Computed values

At the HSE06 hybrid DFT level, a (110)-oriented surface of Fe5 Pd1 Pt4 (P4/mmm, #123) (7.6 Å film) (remark: doubtful: the cells may be in different spin or electronic states, so their differences needn't come from the stated change) shows a D(E) averaged from about 0.2 eV below to about 0.2 eV above E_F of 0.298 states/eV per atom, a spin polarisation near the Fermi level of -30.36 % and a largest local spin magnetic moment μ_spin of 3.545 μ_B.
According to r2SCAN meta-GGA, a (11-20)-oriented surface of In2 P2 Sr1 (R-3m, #166) (6.1 Å film) (remark: doubtful: the gap is so narrow that the bands may be crossed or inverted) has a calculated lowest direct band-gap energy E_dir of 0.062 eV.